Simulation summary

In substituting for Hf in HfZrSe2Te2 in P-3m1 (1 in 4) was studied in r2SCAN+rVV10, where its D(E) averaged from about 0.4 eV below to about 0.4 eV above EF equals 0.206 states/eV per atom.